With GGA-PBE, we obtain for ordered W₀.₅Mo₀.₅N [#25] (uniaxial strain ∥ [001]: -2.4%) a N(E) within ~0.2 eV of EF of 0.504 states/eV per atom and an average vF of 5.608 10⁵ m/s.

Calculations on AgIn [#123] (+3% biaxial strain parallel to (110), zero out-of-plane strain) with MS2 yield a N(E) within ~0.2 eV of EF of 0.346 states/eV per atom and an average vF of 12.12 10⁵ m/s.

Calculations on YAg₃Si₂ [#191] with r²SCAN yield a N(E) within ~0.2 eV of EF of 0.361 states/eV per atom.

Calculations on NaMnCl₄ [#65] with GGA-PBEsol yield a N(E) within ~0.2 eV of EF of 0.248 states/eV per atom, a spin polarization near the Fermi level of 100 % and a maximum atom-resolved spin moment of 3.641 μB.

With GGA-PBE, we obtain for Hf₃V₂N₅ [#71] a N(E) within ~0.2 eV of EF of 0.602 states/eV per atom.

With revPBE, we obtain for ordered PdGe₀.₅Si₀.₅ [#31] a N(E) within ~0.2 eV of EF of 0.245 states/eV per atom.

With GGA-PBE, we obtain for a nanosheet of HfNbS₄ (biaxial in-plane strain ε = -1%) a N(E) within ~0.2 eV of EF of 0.378 states/eV per atom, a strain energy of 2.615 meV atom⁻¹ and an average in-plane stress (tensile positive) of -1.058 N/m.

Calculations on PtGa₂ [#140] with LDA (VWN) yield a N(E) within ~0.2 eV of EF of 0.394 states/eV per atom.

Calculations on Al₂Ti [#225] with GGA-PBE yield a N(E) within ~0.2 eV of EF of 0.660 states/eV per atom, an average vF of 4.116 10⁵ m/s, a G_VRH of 7.11 GPa, a Hill-averaged Young's modulus of 20.64 GPa, a C11 of 81.38 GPa and a C12 of 66.17 GPa.

With r²SCAN, we obtain for ruthenium metal [#225] a N(E) within ~0.2 eV of EF of 1.033 states/eV per atom, an average vF of 7.111 10⁵ m/s, a G_VRH of 202.3 GPa, a Hill-averaged Young's modulus of 504.7 GPa, a C11 of 510.6 GPa and a C12 of 244.3 GPa. Experimentally, Ru (hcp, P63/mmc) has a shear modulus of 173 GPa (298 K, annealed) and a Young's modulus of 432 GPa.

Calculations on NiAg₃ [#221] with AM05 (remark: doubtful) yield a N(E) within ~0.2 eV of EF of 0.506 states/eV per atom.

Calculations on 1T-niobium ditelluride [#164] (strained +1.12% in shear between [1-100] and [0001]) with optB88-vdW yield a N(E) within ~0.2 eV of EF of 0.705 states/eV per atom, an average vF of 4.094 10⁵ m/s, a strain energy of 0.103 meV atom⁻¹ and a shear stress τ of 0.148 GPa.